When the gas-phase insertion CrO2Cl2 + SiF2 → CrO2(SiClF2)Cl is calculated with r²SCAN-D4//ωB97X-D3(BJ) (remark: the same calculation in ωB97M-V missed its lab check on transition metals' reaction enthalpies; a species has a lower, rearranged form), the enthalpy of reaction at 298 K is -168.3 kJ/mol.

When the reaction Zn(PMe3)2* + 2 F* → Zn vacancy + ZnF2(PMe3)2(g) at a top Zn atom (originally bonded to 5 F) on ZnF2(110) (1.65 nm² cell) is calculated with r²SCAN+rVV10 (remark: not checked against measurements; a state may be metastable), the etch product desorption energy is 3.78 eV.

When the reaction O-SiHMe2* + NH3 → O-SiMe2(NH2)* + H2 (co-reactant's ligand exchange; following O-H* + SiH2Me2 → O-SiHMe2* + H2; the grafted Si is bonded to one O of the surface) on low-cristobalite SiO2(101) carrying 4.9 single (Q³) SiOH groups per 100 Å² (1.63 nm² cell) is calculated with r²SCAN+rVV10, the E_HOMO − E_vac of the slab before the reaction step is -7.60 eV, the lowest unoccupied eigenvalue of the slab prior to the step (E_vac = 0) is -1.40 eV and the change in the slab's outward dipole per supercell on going from the initial surface to the saddle point is 0.47 e Å.

We ran PBEsol on rescaled r²SCAN geometries on cleavage through a sheet of Al on Si sites in the (001) plane of MoSi2 (I4/mmm, No. 139) (C11b structure, 2.44 Al per nm² or 1 per 4 primitive cells of the plane, neutral cell, cut between atomic planes 1.33 Å apart, with Si outermost on both sides) (remark: not checked against measurements) and found that its W_sep(with Al) − W_sep(pure) per Al atom for rigid cleavage is -0.23 eV, its maximum traction under rigid separation (estimated at the r2SCAN peak-traction opening) is 33.9 GPa and its peak traction change Δσ_max/σ_max,0 relative to the pure crystal (estimated at the r²SCAN peak opening) is -5.4 %.